Computed values

A C atom (in C12H33HfN4; bonded to 3 H and N; C-N 1.48 Å) of reacted Hf(NEtMe)4 (turned into C12H33HfN4 (with H from the slab, on O)) on a-SiO2 with OH coverage of 4.1 nm⁻² (θ = 0.69 nm⁻²) was studied in HSE06 ΔSCF on r²SCAN+rVV10 geometries (remark: not checked against measurements; one small patch, and a learned potential made the glass; the surface is metastable, as it has a lower form; other products may be lower), where its C 1s core-level shift (CLS) vs. C bonded to 3 H and N in gas-phase TEMAH, averaged over 4 such atoms equals -0.12 eV.
Within r²SCAN ΔSCF on r²SCAN+rVV10 geometries, a C atom (in CH3; bonded to 3 H, and to Al of the surface) of reacted InMe3 (split into C2H6In (on Al and F) and CH3 (on Al)) on AlN(0001), with three F for every four top Al atoms (coverage 1.00 per nm²) (remark: not checked against measurements; the slab has an unscreened polarization field; other products may be lower) is found to have a ΔBE(C 1s) vs. C bonded to 3 H and In in InMe3(g) of -0.77 eV, a ground-state (initial-state) contribution to the C 1s binding-energy shift relative to C bonded to 3 H and In in gaseous InMe3 of 0.14 eV and a core-hole screening contribution to the carbon 1s shift relative to C bonded to 3 H and In in gaseous InMe3 of -0.91 eV.
A C atom (in C5HF6O2; bonded to H and 2 C) of reacted hexafluoroacetylacetone (enol) (split into C5HF6O2 (on Hf) and H (on O)) on fluorinated monoclinic HfO2(001) with 7.6 × 10¹⁴ bridging F atoms/cm² (θ = 0.95 nm⁻²) was studied in r²SCAN ΔSCF on r²SCAN+rVV10 geometries (remark: not checked against measurements; one of several forms of this termination; the surface is metastable, as it has a lower form; other products may be lower), where its ΔBE(C 1s) vs. C bonded to H and 2 C in Hhfac(g) equals -1.10 eV, its initial-state part of the C 1s shift (relative to C bonded to H and 2 C in gaseous Hhfac) equals 0.13 eV and its final-state (screening) part of the C 1s shift (relative to C bonded to H and 2 C in gaseous Hhfac) equals -1.23 eV.
Within PBEsol ΔSCF on r²SCAN+rVV10 geometries, a C atom (in a molecule with no bond to the surface; bonded to 3 H and C) of intact adsorbed BuNH2 on silicon (100) surface (2×1) whose dimers each carry one hydrogen atom and one OH group, with all the groups on the same side of the row (θ = 0.85 nm⁻²) (remark: not checked against measurements; the surface is metastable, as it has a lower form) is found to have a core-level C 1s binding-energy shift (relative to C bonded to 3 H and C in gaseous BuNH2) of -1.12 eV.
A C atom (in C4H12N2Ti; bonded to 3 H and N; one of 4 alike) of the adsorbed product of the step Ti(NMe2)3* → Ti(NMe2)2* + NMe2* (earlier: Ti(NMe2)4 dissociates at its bond to NMe2) on bare Ru(0001) (coverage 0.99 per nm²) was studied in r²SCAN ΔSCF on r²SCAN+rVV10 geometries (remark: not checked against measurements; the product may have lower forms), where its core-level C 1s binding-energy shift (relative to C bonded to 3 H and N in gaseous Ti(NMe2)4, a mean over 8 such atoms, after adding the adsorbate-free surface's work function) equals -0.38 eV, its initial-state part of the C 1s shift (relative to C bonded to 3 H and N in gaseous Ti(NMe2)4, a mean over 8 such atoms, after adding the adsorbate-free surface's work function) equals 1.89 eV and its final-state (screening) part of the C 1s shift (relative to C bonded to 3 H and N in gaseous Ti(NMe2)4, a mean over 8 such atoms, after adding the adsorbate-free surface's work function) equals -2.27 eV.
A C atom (bonded to 3 H and N; C-N 1.50 Å) of intact adsorbed Sn(NMe2)4 on bare β-Si3N4(0001) (coverage 0.67 per nm²) was studied in HSE06 ΔSCF on r²SCAN+rVV10 geometries (remark: not checked against measurements; the surface is metastable, as it has a lower form), where its XPS chemical shift of C 1s relative to carbon bonded to 3 H and N in gaseous tetrakis(dimethylamino)tin equals -0.42 eV.